Simulation summary

When rhombohedral KScS2(11-20) surface in R-3m (7.6 Å thin film) is calculated with r2SCAN meta-GGA, the CBM depth below vacuum is 2.4 eV.
We ran DFT-LDA on orthorhombic KZrF5(0 0 1) surface in Immm (13.7 Å thin film) and found that its CBM depth below vacuum is 3.5 eV.
When a sheet of TeSe2 in R-3m (3 layers) is calculated with MGGAC, the CBM depth below vacuum is 5.1 eV.
When the (100) surface of NaCoNi2O6 in C2/m (9.3 Å film) is calculated with LDA+U, the CBM depth below vacuum is 6.5 eV.